First-principles data

Formula	Space group	System	Method	Remark	Result	experimental value
HfZr3CN3	No. 99	-	HSE06	-	density of states within about 0.2 eV of the Fermi energy 0.249 states/eV per atom	-
In4AlSb3P2	Cm	-	PBEsol	-	cell volume per atom 29.5 Å^3/atom	-
HgCdS2 (mercury cadmium sulfide)	No. 8	-	PBEsol	without LO-TO splitting	highest-frequency Γ mode without LO–TO splitting 292 cm⁻¹	-
MoRbSeO6	No. 149	-	HSE06	doubtful: a missing or small moment may come from starting with too little spin, or none	density of states within about 0.2 eV of the Fermi energy 0.148 states/eV per atom	-
YGaN2 (yttrium gallium nitride)	No. 115	-	PBEsol	-	elastic-constant Debye temperature TD 340.6 K	-
Fe6BSi2	P-62m	-	r2SCAN	-	cell volume per atom 10.7 Å^3/atom	-
intermetallic CdAg	No. 129	constrained to the AuAg lattice	rev-vdW-DF2	-	calculated band gap 0.00 eV	unstrained CdAg (Pm-3m): band gap = 0 eV (metallic, no gap)
intermetallic Hf5Cd	No. 123	-1% strain applied along the [100] axis	r2SCAN	-	c-axis length 13.32 Å; ρ_calc 12.68 g/cm^3; average distance from each atom to its closest neighbor 3.116 Å; min. Hf–1NN distance 3.110 Å; longest Hf bond length in the first coordination shell 3.185 Å; strain averaged over the two transverse directions 0.320 %	-
WGe2	I4/mmm	+1.5% uniaxial strain along [100]	r2SCAN	-	minimum optical phonon frequency ω_min at the Γ point (imaginary modes negative) 162.0 cm⁻¹	-
MgHgZn2Se4 (magnesium mercury zinc selenide)	No. 115	-	PBEsol+D3(BJ)	-	cell volume per atom 24.1 Å^3/atom	-
RbYS2 (rubidium yttrium sulfide)	No. 166	-	LDA	without LO-TO splitting	highest-frequency Γ mode without LO–TO splitting 279 cm⁻¹	-
Y2AuIn	P4/mmm	-	AM05	doubtful	mean magnitude of the group velocity on the Fermi surface 4.202 10⁵ m/s	-
L12 Cu3Pt	-	biaxial ε∥ = +1.2%, (001) plane	r2SCAN	-	ρ_calc 12.73 g/cm^3; average distance from each atom to its closest neighbor 2.598 Å; min. Pt–1NN distance 2.598 Å; longest Pt bond length in the first coordination shell 2.636 Å; out-of-plane strain normal to (001) -1.725 %	-
K3ScCl6	R-3	-	MACE-MPA-0 (machine-learned potential)	without LO-TO splitting	highest-frequency Γ mode without LO–TO splitting 268 cm⁻¹	-
4H-ZnS	-	+2.25% shear, axes [1-100] and [11-20]	HSE06	-	calculated band gap 3.37 eV	unstrained ZnS (4H, P63mc): band gap = 3.85 eV
In2Ga2PSb3	P3m1	+1.6% uniaxial strain along [0001]	vdW-DF2	-	minimum optical phonon frequency ω_min at the Γ point (imaginary modes negative) 27.94 cm⁻¹	-
Cd5HgTe6 (cadmium mercury telluride)	No. 157	-	HSE06	-	enthalpy of formation -0.53 eV per atom	-
ZrNb2Te6 (zirconium niobium telluride)	No. 162	-	HSE06	doubtful: it includes the strain energy of another functional's geometry	enthalpy of formation -0.65 eV per atom	-
intermetallic La2IrRh	No. 225	-	rMS-RPBEl	-	density of states within about 0.2 eV of the Fermi energy 0.517 states/eV per atom	-
Hf3Si2 (hafnium silicide)	No. 127	biaxial ε∥ = -0.5%, (001) plane	r2SCAN	-	minimum optical phonon frequency ω_min at the Γ point (imaginary modes negative) 100.4 cm⁻¹	-
TiTa2Ru5Al2	P4/mmm	-	r2SCAN	-	lattice parameter a 3.091 Å; c-axis length 15.24 Å; ρ_calc 11.05 g/cm^3; average distance from each atom to its closest neighbor 2.630 Å	-
Ga2CaSiPN3	No. 8	-	OFR2	doubtful	reciprocal of the direction-averaged inverse hole effective mass 0.772 m₀	-
Rb2ZnSiTe4	I-42m	-	LDA	doubtful: it includes the strain energy of another functional's geometry	enthalpy of formation -0.56 eV per atom	-
intermetallic Nb10SnPb	No. 12	-	HSE06	-	calculated band gap 0.00 eV	-
CoCu2Sr2O2S2	No. 139	-	r2SCAN	doubtful: the run may have ended in a false, metastable or unconverged electronic or spin state	minimum optical phonon frequency ω_min at the Γ point (imaginary modes negative) 66.12 cm⁻¹	-
Rb3KH4 (rubidium potassium hydride)	No. 65	-	r2SCAN	-	lattice parameter a 8.380 Å; b-axis lattice constant 11.84 Å; c-axis length 4.185 Å; ρ_calc 2.395 g/cm^3; average distance from each atom to its closest neighbor 2.936 Å; average distance between Rb and its 6 nearest neighbours 2.978 Å	-
BiCa3BaTe2Br	No. 71	-	HSE06	-	maximum zone-centre phonon frequency ω_max of the modelled cell 165.4 cm⁻¹; Ba4BiTe2Br–Ca4BiTe2Br mixing energy (I4/mmm endmembers as reference) 39.48 meV atom⁻¹	-
CuAu-I AlGaAs2	-	at 3 gigapascals	PBEsol	-	lattice parameter a 3.963 Å; c-axis length 5.590 Å; ρ_calc 4.663 g/cm^3; average distance from each atom to its closest neighbor 2.425 Å; min. As–1NN distance 2.425 Å; longest As bond length in the first coordination shell 2.425 Å	-
YFe2GeSi	I4mm	-	HSE12s	doubtful: the cell isn't fully relaxed	net magnetization 1.20 μB per atom	-
HfSnO4 (hafnium tin oxide)	No. 14	-	DSH	-	calculated band gap 5.41 eV	-
SrCaO2 (strontium calcium oxide)	No. 123	-	r2SCAN	-	cell volume per atom 15.6 Å^3/atom	-
CsYS2 (cesium yttrium sulfide)	No. 166	-	PBE0-1/3	-	calculated band gap 4.39 eV	-